{"compound": "(2×1)-reconstructed Si(100) surface with each dimer atom capped by one H", "system": "Si atom (in SiH2; bonded to 2 H, and to 2 Si of the surface) of reacted SiH2 (inserted into a surface Si-Si bond), adsorbed at an areal density of 0.85/nm²", "method": "r2SCAN on r2SCAN+rVV10 geometries", "remark": "other products may be lower", "Bader charge of Si (ground state) [e]": 1.23, "Bader charge of Si (with the core hole, counting its charge) [e]": 0.03, "adsorbate's gain of Bader electrons with the core hole (which overstates the charge transfer)": 1.45}
{"compound": "bare Mo(110)", "system": "Si atom (bonded to 4 Mo of the surface) of reacted SiCl2 (split into Si (on Mo) and 2 × Cl (on Mo)), coverage 0.89 per nm²", "method": "r2SCAN on r2SCAN+rVV10 geometries", "remark": "other products may be lower", "Bader charge of Si (ground state) [e]": -0.34, "Bader charge of Si (with the core hole, counting its charge) [e]": -0.81, "adsorbate's gain of Bader electrons with the core hole (which overstates the charge transfer)": 1.46}
{"compound": "4H-SiC", "system": "Si-site P adjacent to a missing C atom, 4H polytype, -1 charge state, at the C site with 4 Si neighbors at 1.89 Å and the Si site with 4 C neighbors at 1.89–1.90 Å", "method": "r²SCAN", "remark": "the vacancy's electrons may be shared out unevenly", "Bader charge of Si (mean over 2 atoms 3.2 Å from the defect's centre) [e]": 2.71, "Bader charge of C (mean over 2 atoms 3.3 Å from the defect's centre) [e]": -2.75, "Bader charge of Si (one atom 3.7 Å from the defect's centre) [e]": 2.74, "Bader charge of C (one atom 3.9 Å from the defect's centre) [e]": -2.71, "Bader charge of C (mean over 2 atoms 4.0 Å from the defect's centre) [e]": -2.75, "Bader charge of Si (one atom 4.5 Å from the defect's centre) [e]": 2.73}
{"compound": "pristine AlN(101̄0)", "system": "Si atom (in C3H9Si; bonded to 3 C, and to N of the surface) of the adsorbed product of the step SiMe3(NMe2) → SiMe3* + NMe2*, adsorbed at an areal density of 1.08/nm²", "method": "r2SCAN on r2SCAN+rVV10 geometries", "remark": "the product may have lower forms", "Bader charge of Si (ground state) [e]": 2.83, "Bader charge of Si (with the core hole, counting its charge) [e]": 2.02, "adsorbate's gain of Bader electrons with the core hole (which overstates the charge transfer)": 0.38}